First-principles data

Within r2SCAN with HSE06 band edges, the point defect F_S in HfKS2F [P2_1/m, monoclinic] (2e site at (0.66, 0.25, 0.37), most favorable growth conditions for the defect) (remark: further charges may be stable) is found to have a formation energy with Fermi level at valence band top (charge 0) of 1.00 eV. Within r2SCAN with HSE06 band edges, interstitial Sr in SrTiN2 [P4/nmm] (in the growth that favours it most) (remark: further charges may be stable) is found to have a formation energy with Fermi level at valence band top (charge +2) of 0.02 eV. The point defect F_Bi in BiMgBaF [P4/nmm, tetragonal] (in the growth limit that most favours this defect) was studied in r2SCAN+rVV10 with HSE06 band edges (remark: further charges may be stable), where its formation energy with Fermi level at valence band top (charge +2) equals 0.55 eV, its formation energy with Fermi level at valence band top (charge +1) equals 0.94 eV and its formation energy with Fermi level at valence band top (charge 0) equals 1.71 eV. The point defect Mn_Ga in wurtzite GaN [P6_3mc, hexagonal] (in the growth limit that most favours this defect) was studied in r2SCAN with HSE06 band edges, where its formation energy with Fermi level at valence band top (charge +2) equals -0.83 eV and its formation energy with Fermi level at valence band top (charge +1) equals 0.12 eV. Within r2SCAN with HSE06 band edges, interstitial B in Li3BN2 [P21/c] (in the growth that favours it most) (remark: further charges may be stable) is found to have a formation energy with Fermi level at valence band top (charge +3) of -3.32 eV, a formation energy with Fermi level at valence band top (charge +2) of -0.81 eV, a formation energy with Fermi level at valence band top (charge +1) of 1.09 eV, a formation energy with Fermi level at valence band top (charge 0) of 3.99 eV, a formation energy with Fermi level at valence band top (charge -1) of 6.95 eV and a formation energy with Fermi level at valence band top (charge -2) of 10.86 eV. Sn on Bi's site in Bi2WO4(TeO3)2 [C2/c] (in the growth that favours it most) was studied in r2SCAN+rVV10 with HSE06 band edges, where its formation energy with Fermi level at valence band top (charge +1) equals -0.38 eV. Within r2SCAN with HSE06 band edges, Nb on Ti's site in In2Ti2O7 [C2/m] (in the growth that favours it most) (remark: further charges may be stable) is found to have a formation energy with Fermi level at valence band top (charge +1) of -3.15 eV and a formation energy with Fermi level at valence band top (charge 0) of 0.98 eV. The point defect Cd_i in CdMgSe2 [P3m1, trigonal] (in the growth limit that most favours this defect) was studied in r2SCAN+rVV10 with HSE06 band edges (remark: further charges may be stable), where its formation energy with Fermi level at valence band top (charge +2) equals -1.36 eV, its formation energy with Fermi level at valence band top (charge +1) equals 0.44 eV and its formation energy with Fermi level at valence band top (charge 0) equals 2.30 eV. Within r2SCAN with HSE06 band edges, the point defect W_V in V2Sr2O7 [C2/m, monoclinic] (in the growth limit that most favours this defect) is found to have a formation energy with Fermi level at valence band top (charge +1) of -1.77 eV. The point defect Cl_O in Nb2P4O15 [P2_1, monoclinic] (Wyckoff position 2a at (0.16, 0.21, 0.32), chemical potentials most favourable to the defect) was studied in r2SCAN with HSE06 band edges (remark: further charges may be stable), where its formation energy with Fermi level at valence band top (charge 0) equals 0.81 eV. The point defect Cu_i in P4ON6 [Pnnm, orthorhombic] (in equilibrium with the competing phases the host would decompose into) was studied in r2SCAN with HSE06 band edges (remark: further charges may be stable), where its formation energy with Fermi level at valence band top (charge +2) equals -0.81 eV and its formation energy with Fermi level at valence band top (charge +1) equals -0.17 eV. The point defect La_Ba in 1:2 ordered perovskite Ta2MgBa3O9 (Wyckoff position 1a at (0, 0, 0), chemical potentials most favourable to the defect) was studied in r2SCAN with HSE06 band edges (remark: further charges may be stable), where its formation energy with Fermi level at valence band top (charge +1) equals -3.75 eV. Cr on Hf's site in Hf3TiO8 [P-1] (site 2i at 0.22 0.79 0.77, in the growth that favours it most) was studied in r2SCAN with HSE06 band edges, where its formation energy with Fermi level at valence band top (charge +2) equals -1.60 eV, its formation energy with Fermi level at valence band top (charge +1) equals -0.48 eV, its formation energy with Fermi level at valence band top (charge 0) equals 1.06 eV and its formation energy with Fermi level at valence band top (charge -1) equals 3.12 eV. The point defect C_i in beta-Ga2O3 (in the growth limit that most favours this defect) was studied in r2SCAN with HSE06 band edges, where its formation energy with Fermi level at valence band top (charge +4) equals -5.37 eV, its formation energy with Fermi level at valence band top (charge +2) equals -1.12 eV and its formation energy with Fermi level at valence band top (charge 0) equals 5.42 eV. The point defect La_Ca in NbLaCa2O6 [R3, rhombohedral] (Wyckoff position 3a at (0, 0, 0), chemical potentials most favourable to the defect) was studied in r2SCAN with HSE06 band edges (remark: further charges may be stable), where its formation energy with Fermi level at valence band top (charge 0) equals 1.09 eV. Within r2SCAN+rVV10 with HSE06 band edges, the point defect Mn_Sb in Sb2S3 [C2/m, monoclinic] (4i, frac. coords. 0.25 0 0.68, growth conditions minimizing the defect's E_form) is found to have a formation energy with Fermi level at valence band top (charge +4) of 1.30 eV, a formation energy with Fermi level at valence band top (charge +3) of 1.04 eV, a formation energy with Fermi level at valence band top (charge +2) of 0.80 eV, a formation energy with Fermi level at valence band top (charge +1) of 0.66 eV and a formation energy with Fermi level at valence band top (charge 0) of 0.90 eV.